[DFT (r2SCAN)] FeCoNi(001) surface (Pnma), 3.7 Å film: work function = 3.89 eV
[DFT (PBEsol)] Ta2NbRu2Cu(110) surface (P4mm), 8.5 Å film: work function = 4.48 eV
[hybrid DFT (HSE06)] AgCu3(110) surface (P4/mmm), 3.8 Å film: work function = 4.48 eV
[DFT (PBEsol)] Sb3Te2Se2(001) surface (C2/m), 14.3 Å film: work function = 4.08 eV
[SCAN+rVV10] SrOs2O6(10-11) surface (P-31m), 10.2 Å film: work function = 4.60 eV
[r²SCAN+SOC] VPt(110) surface (P4/mmm), 17.0 Å film: work function = 4.76 eV
[MVS] Ti5Te(100) surface (Cmmm), 6.0 Å film: work function = 3.81 eV
[BLYP] D019 WIr3(10-10) surface (P63/mmc), 19.0 Å film: work function = 4.73 eV
[DFT (PBEsol)] BaSr2Ag6 (P6/mmm), (10-10) surface, 14.2 Å film: work function = 3.36 eV
[DFT (PBEsol)] Ca2La3Ir2 (C2/m), (110) surface, 7.5 Å film: work function = 2.91 eV
[optB88-vdW] MgSc2Br6 (C2/m), isolated sheet, 2 layers: work function = 4.08 eV
[DFT (LDA)] γ-zirconium monohydride(101) surface (P42/mmc), 5.4 Å film: work function = 4.35 eV